Computed values

Q: What does PBE give for Mg2CdZnO4 [P4/mmm, tetragonal] (remark: doubtful: the gap is so narrow that the bands may be inverted)?
A: The mean electron mass is 0.21 electron masses.

Q: What does r2SCAN give for InGa4P5 [I-4m2, tetragonal] (cell parameters taken from InGa4As5)?
A: The mean electron mass is 0.07 electron masses.

Task: estimate the r2SCAN result for BST 50/50 [P4/mmm, tetragonal].
Answer: mean electron mass 0.60 electron masses

Task: estimate the PBE result for Y3Al5N8 [Cm, monoclinic].
Answer: mean electron mass 0.29 electron masses

Q: What does PBE give for KFeCr2O8 [C2/m, monoclinic] (remark: doubtful)?
A: The mean electron mass is 1.12 electron masses.

Q: What does PBEsol give for Cu2CdSiSe4 [I-4] (+1.5% uniaxial strain along [001])?
A: The mean electron mass is 0.06 electron masses.

Q: What does PBE give for HfTiO4 [C2/m]?
A: The mean electron mass is 0.86 electron masses.

Task: estimate the PBEsol result for Hf2N2O [C2/c, monoclinic] ((001) biaxial strain, ε = -3%).
Answer: mean electron mass 0.66 electron masses

Task: estimate the PBE result for Zn4Se2STe [Pm, monoclinic].
Answer: mean electron mass 0.12 electron masses

Q: What does revPBE give for CsAuF2 [R-3m, rhombohedral]?
A: The mean electron mass is 0.53 electron masses.

Task: estimate the LDA result for GaAl2BAs4 [Cm, monoclinic].
Answer: mean electron mass 0.26 electron masses

Task: estimate the PBEsol result for Mn2ZrTiO6 [R3, rhombohedral] (uniaxial strain ∥ [1-100]: +1%) (remark: doubtful).
Answer: mean electron mass 2.16 electron masses

Q: What does PBE+D3(BJ) give for InAl5P6 [Cm] (on the lattice of GaAl5P6) (remark: doubtful)?
A: The mean electron mass is 0.33 electron masses.

Q: What does r²SCAN+D3(BJ) give for vacancy-ordered double perovskite Cs2SnCl6 [Fm-3m] (+1.6% uniaxial strain along [001])?
A: The mean electron mass is 0.57 electron masses.

Q: What does PBEsol give for NaY2FeO6 [R-3, rhombohedral] (uniaxial strain ∥ [0001]: -1.5%)?
A: The mean electron mass is 1.45 electron masses.

Q: What does PBEsol give for potassium tetraoxotechnetate(VII) [I4_1/a, tetragonal] (at 3 GPa)?
A: The mean electron mass is 2.46 electron masses.

Q: What does GFN1-xTB (tight binding) give for WSSe [P-3m1] (+1% uniaxial strain along [11-20]) (remark: doubtful)?
A: The mean electron mass is 0.73 electron masses.

Task: estimate the LDA result for Hf2SSe3 [P3m1, trigonal] (remark: doubtful: the gap is so narrow that the bands may be inverted).
Answer: mean electron mass 0.40 electron masses

Q: What does LDA give for Ga4Al2SbPAs4 [C2, monoclinic]?
A: The mean electron mass is 0.05 electron masses.

Q: What does GFN1-xTB (tight binding) give for W3MoS8 [Imm2, orthorhombic] (remark: doubtful)?
A: The mean electron mass is 0.88 electron masses.

Q: What does PBEsol give for caustic soda [R3m, rhombohedral] (shear strain of +0.75% between the [0001] and [11-20] directions)?
A: The mean electron mass is 0.43 electron masses.

Task: estimate the PBE+U result for Li2NiP2O7 [Imma, orthorhombic].
Answer: mean electron mass 4.83 electron masses

Q: What does PBEsol give for yttrium orthoniobate [I-4m2, tetragonal] (remark: doubtful)?
A: The mean electron mass is 0.46 electron masses.

Q: What does PBE give for CsBi [P2_1/c, monoclinic] (shear strain of +4.5% between the [001] and [010] directions) (remark: doubtful: the cell may not be fully relaxed)?
A: The mean electron mass is 0.53 electron masses.